CaPtAs (I4_1md, No. 109), neutral V_{Pt} defect, site 4a at 0 0 0.53, Pt-rich / DFT (r2SCAN) / unrelaxed formation energy: 1.31 eV / change of net moment: 0.0 μB
enargite-type copper(I) tetrathiophosphate, neutral V_{P} defect, P-rich / DFT (r2SCAN) / unrelaxed formation energy: 4.06 eV
Mo15Se19 (P63/m), neutral Mo vacancy, site 12i at 0.18 0.68 0.13, Mo-rich / DFT (r2SCAN) / unrelaxed formation energy: 2.70 eV / change of net moment: 0.0 μB
Gd3ONSe2 (C2/m, No. 12), neutral V_{Se} defect, site 4i at 0.21 0 0.15, Se-rich / DFT (r2SCAN) / unrelaxed formation energy: 4.73 eV / change of net moment: 0.0 μB
tantalum(IV) oxide (I4_1/a, No. 88), neutral V_{O} defect, site 16f at 0.1 0.4 0.01, O-rich / DFT (r2SCAN) / unrelaxed formation energy: 6.84 eV / change of net moment: 0.0 μB
yttrium oxide carbodiimide (P-3m1, No. 164), neutral V_{O} defect, O-rich / DFT (r2SCAN) / unrelaxed formation energy: 7.01 eV / change of net moment: 0.0 μB
YAG (yttrium aluminium garnet) (Ia-3d, No. 230), neutral V_{Y} defect, Y-rich / DFT (r2SCAN) / unrelaxed formation energy: 15.88 eV / change of net moment: 3 μB
Sr3Al2Ge4 (C2/m, No. 12), neutral V_{Sr} defect, site 4i at 0.4 0 0.31, Sr-rich / DFT (r2SCAN) / unrelaxed formation energy: 2.80 eV / change of net moment: 0.0 μB